DFT results

monoclinic ZrCu₂S₃ (space group C2/m) / r²SCAN / m_e*[010] 0.44 m_e / effective electron mass at 7° to the [101] direction 1.0 m_e / electron effective mass m_e* at 21° from c 2.7 m_e